Calculated properties

CsPbBr₂I (P4/mmm, No. 123) (ε_biax = +1.6% in the (100) plane, all other strains zero) was studied in PET-OMat-S (machine-learned potential), where its strain energy per atom equals 3.151 meV/atom and its average in-plane stress (σ_xx + σ_yy)/2 (tensile > 0) equals 0.650 GPa.

mu-Ta₇Fe₆ (-0.8% (0001) biaxial strain) was studied in EAM (force field), where its V/N equals 14 A^3/atom.

Within vdW-DF, TlInS₃ (R3m, No. 160) (+2% (0001) biaxial strain) is found to have a strain energy per atom of 6.079 meV/atom and an average in-plane stress (σ_xx + σ_yy)/2 (tensile > 0) of 1.818 GPa.

A sheet of Sn₃Ge₅S₄Se₄ was studied in HSE06, where its computed VBM–CBM gap equals 1.0 eV.